With r²SCAN with independent particles and HSE06's gap, where absorption reaches 1 per μm, we obtain for GdBiFe2O6 (Pmc21) (gap: HSE06, wavelength: 589, thickness: 500) (remark: by direct transitions alone, 0.07 eV above the indirect gap) an optical absorption edge taken at α = 1 μm⁻¹ of 3.49 eV.
With r²SCAN+U with independent particles and r²SCAN+U's gap, where absorption reaches 1 per μm, we obtain for SrCu2O3 (Cmmm) (remark: by direct transitions alone, 0.44 eV above the indirect gap) an optical absorption edge taken at α = 1 μm⁻¹ of 1.97 eV.
With r²SCAN with independent particles and HSE06's gap, where absorption reaches 1 per μm, we obtain for LaMgZnNbN4 (P31) (remark: by direct transitions alone, 0.51 eV above the indirect gap) an optical absorption edge taken at α = 1 μm⁻¹ of 3.61 eV.
Calculations on La2ZnO4 (Pnma) with r²SCAN with independent particles and HSE06's gap, where absorption reaches 1 per μm (remark: by direct transitions alone, 0.23 eV above the indirect gap) yield an optical absorption edge taken at α = 1 μm⁻¹ of 4.60 eV.
With r²SCAN with independent particles and HSE06's gap, where absorption reaches 1 per μm, we obtain for KUS3 (I4/mcm) (remark: by direct transitions alone, 0.06 eV above the indirect gap) an optical absorption edge taken at α = 1 μm⁻¹ of 1.69 eV.
With r²SCAN+rVV10 with independent particles and HSE06's gap, where absorption reaches 1 per μm, we obtain for Ba3CdTe5 (P63/m) (remark: by direct transitions alone, 0.45 eV above the indirect gap) an optical absorption edge taken at α = 1 μm⁻¹ of 1.02 eV.
With r²SCAN with independent particles and HSEsol's gap, where absorption reaches 1 per μm, we obtain for Ga3AsP3H3 (Cmc21) (gap: own, wavelength: 589, thickness: 500) an optical absorption edge taken at α = 1 μm⁻¹ of 2.48 eV.
Calculations on CaLaZnNbN4 (I-4) with r²SCAN with independent particles and HSE06's gap, where absorption reaches 1 per μm (remark: by direct transitions alone, 0.22 eV above the indirect gap) yield an optical absorption edge taken at α = 1 μm⁻¹ of 3.44 eV.
With r²SCAN with independent particles and HSE06's gap, where absorption reaches 1 per μm, we obtain for Ga2Se3 (Cmc21) (remark: by direct transitions alone, 0.27 eV above the indirect gap) an optical absorption edge taken at α = 1 μm⁻¹ of 1.40 eV.
With r²SCAN+U with independent particles and r²SCAN+U's gap, where absorption reaches 1 per μm, we obtain for La2FeRhO6 (P21/c) (remark: by direct transitions alone, 0.14 eV above the indirect gap) an optical absorption edge taken at α = 1 μm⁻¹ of 1.66 eV.
With r²SCAN with independent particles and HSE06's gap, where absorption reaches 1 per μm, we obtain for AlAs3Te6 (Cm) (gap: HSE06, wavelength: 2000, thickness: 500) (remark: by direct transitions alone, 0.40 eV above the indirect gap) an optical absorption edge taken at α = 1 μm⁻¹ of 1.13 eV.
Calculations on pyrite-type SiO2 (gap: own, wavelength: 193, thickness: 500) with r²SCAN with independent particles and r²SCAN0's gap, where absorption reaches 1 per μm yield an optical absorption edge taken at α = 1 μm⁻¹ of 8.28 eV.
Calculations on Ti2O3 (Fddd) with r²SCAN+U with independent particles and r²SCAN+U's gap, where absorption reaches 1 per μm yield an optical absorption edge taken at α = 1 μm⁻¹ of 0.46 eV.
Calculations on MgFe2PdO6 (R3) (gap: own, wavelength: 589, thickness: 200) with r²SCAN+U with independent particles and r²SCAN+U's gap, where absorption reaches 1 per μm yield an optical absorption edge taken at α = 1 μm⁻¹ of 1.63 eV.
Calculations on TcBr3 (Pmmn) with r²SCAN+rVV10 with independent particles and HSE06's gap, where absorption reaches 1 per μm yield an optical absorption edge taken at α = 1 μm⁻¹ of 1.54 eV.
Calculations on W15Te6Se10S14 (P-6) (gap: HSE06, wavelength: 589, thickness: 500) with r²SCAN+rVV10 with independent particles and HSE06's gap, where absorption reaches 1 per μm yield an optical absorption edge taken at α = 1 μm⁻¹ of 1.08 eV.
Calculations on Ta2O3Br3 (Amm2) (gap: G0W0, wavelength: 589, thickness: 500) with r²SCAN with independent particles and G0W0's gap, where absorption reaches 1 per μm (remark: by direct transitions alone, 0.31 eV above the indirect gap) yield an optical absorption edge taken at α = 1 μm⁻¹ of 2.85 eV.
Calculations on CsB3Se5 (P21/c) (gap: HSE06, wavelength: 589, thickness: 500) with r²SCAN with independent particles and HSE06's gap, where absorption reaches 1 per μm (remark: by direct transitions alone, 0.23 eV above the indirect gap) yield an optical absorption edge taken at α = 1 μm⁻¹ of 3.42 eV.
Calculations on K3MgTiBr9 (P63) with r²SCAN with independent particles and HSE06's gap, where absorption reaches 1 per μm (remark: by direct transitions alone, 0.14 eV above the indirect gap) yield an optical absorption edge taken at α = 1 μm⁻¹ of 2.94 eV.
With r²SCAN+rVV10 with independent particles and HSE06's gap, where absorption reaches 1 per μm, we obtain for LiNbO2 (P63/mmc) an optical absorption edge taken at α = 1 μm⁻¹ of 2.41 eV.
Calculations on WMoO4 (Cmmm) with r²SCAN+U with independent particles and r²SCAN+U's gap, where absorption reaches 1 per μm (remark: by direct transitions alone, 1.05 eV above the indirect gap) yield an optical absorption edge taken at α = 1 μm⁻¹ of 1.48 eV.
With r²SCAN+rVV10 with independent particles and HSE06's gap, where absorption reaches 1 per μm, we obtain for GeAs2S (Pmn21) (remark: 0.44 eV above the gap) an optical absorption edge taken at α = 1 μm⁻¹ of 1.40 eV.
Calculations on Cs2Sn5Si3B16N16F24 (P1) (gap: HSE06, wavelength: 589, thickness: 500) with r²SCAN with independent particles and HSE06's gap, where absorption reaches 1 per μm (remark: by direct transitions alone, 0.22 eV above the indirect gap) yield an optical absorption edge taken at α = 1 μm⁻¹ of 5.46 eV.